Simulation summary

Q: What does GGA-PBEsol give for tetragonal MoIr<sub>3</sub>Al<sub>2</sub> in P4/mmm?
A: The bulk modulus is 276 GPa.

As measured, Mg2GeO4 (spinel, Fd-3m) has an optical gap of 5.1 eV (film, spectroscopic ellipsometry).
Q: What does TPSS give for orthorhombic Mg<sub>2</sub>GeO<sub>4</sub> (magnesium orthogermanate) in Cmc2<sub>1</sub>?
A: The theoretical band gap is 3.64 eV.